Computed values

[HSE06] Cu2CdSiSeS3 [Cm], N on S's site, site 2a at 0.89 0 0.74 (remark: further charges may be stable): acceptor ionization energy (1−/0) = 0.67 eV, trap depth Ec − Et (1−/0) = 1.42 eV
[DD-RSH-CAM] Hf2N2S [Immm, orthorhombic], N vacancy: acceptor ionization energy (1−/0) = 3.18 eV, trap depth Ec − Et (1−/0) = 0.35 eV, trap level Et − Ev (2−/1−) = 3.33 eV, trap depth Ec − Et (2−/1−) = 0.19 eV, trap level Et − Ev (3−/2−) = 3.48 eV, trap depth Ec − Et (3−/2−) = 0.04 eV